DFT results

1. orthorhombic LaGd₂Al₃F₁₈ (Immm, No. 71): HISS (remark: doubtful) hole mass (harmonic mean over directions) 6.100 m_e
2. orthorhombic GaAlS₃ (Cmc2₁, No. 36), nanosheet, 1 layer: r2SCAN+D3(BJ) hole mass (harmonic mean over directions) 2.984 m_e
3. monoclinic Cu₂TeSe₃ (Cc, No. 9): r2SCAN+SOC hole mass (harmonic mean over directions) 0.648 m_e
4. triclinic InGa₃Se₄Te₄ (P1, No. 1): HSE hole mass (harmonic mean over directions) 0.408 m_e